Calculated properties

We ran vdW-DF-cx on tetragonal C1 Ca2 Ir1 Zn1 [P4/mmm] and found that its DOS near EF (about ±0.2 eV) is 0.428 states/eV per atom. When monoclinic Hg4 S2 Se1 Te1 [C2/m] (at the lattice parameters of Pb4S2SeTe) is calculated with HSE (remark: doubtful: a control may not isolate what it is meant to, or may not be quite as described), the DOS near EF (about ±0.2 eV) is 0.152 states/eV per atom. When trigonal C1 N2 V6 [P312] is calculated with r2SCAN+SOC, the DOS near EF (about ±0.2 eV) is 0.466 states/eV per atom. When orthorhombic In2 Rh1 Y1 [Cmcm] (under biaxial strain of -0.8% in the (100) plane) is calculated with r2SCAN+SOC, the DOS near EF (about ±0.2 eV) is 0.505 states/eV per atom, the strain energy Es is 0.947 meV atom⁻¹ and the mean in-plane normal stress in the tension-positive convention is -0.890 GPa. We ran vdW-DF-cx on orthorhombic Sb1 Te2 Y3 [Immm] and found that its DOS near EF (about ±0.2 eV) is 0.497 states/eV per atom. When tetragonal Ga1 Ge1 Mn1 [P4/nmm] (under biaxial strain of -3.6% in the (100) plane) is calculated with r2SCAN+SOC, the DOS near EF (about ±0.2 eV) is 0.494 states/eV per atom, the largest local magnetic moment (spin contribution) is 3.016 μ_B and the maximum absolute local orbital moment is 0.015 μ_B. In experiments on unstrained Ga1 Ge1 Mn1 (Cu2Sb type, P4/nmm), the ordered moment is 1.66 μB (for Mn, M(I) site). When Sc2NiAs [Amm2] is calculated with LDA, the DOS near EF (about ±0.2 eV) is 0.679 states/eV per atom and the avg. Fermi velocity vF is 2.562 10⁵ m/s. We ran r2SCAN+SOC on tetragonal In3 Sc1 [I4/mmm] and found that its DOS near EF (about ±0.2 eV) is 0.524 states/eV per atom and its avg. Fermi velocity vF is 7.202 10⁵ m/s. When antiperovskite Gd3AlC is calculated with optB88-vdW+U+SOC, the DOS near EF (about ±0.2 eV) is 0.518 states/eV per atom, the largest local magnetic moment (spin contribution) is 6.862 μ_B and the maximum absolute local orbital moment is 0.005 μ_B. We ran optB86b-vdW on cubic Ba1 Cd1 Pt4 [F-43m] and found that its DOS near EF (about ±0.2 eV) is 0.746 states/eV per atom. When cubic Cu4 Er1 Zn1 [F-43m] is calculated with HISS, the DOS near EF (about ±0.2 eV) is 0.350 states/eV per atom, the spin polarisation in the vicinity of the Fermi level is 0.19 % and the largest local magnetic moment (spin contribution) is 3.022 μ_B. When PdPbS4 [C2/m] is calculated with optB86b-vdW, the DOS near EF (about ±0.2 eV) is 0.070 states/eV per atom.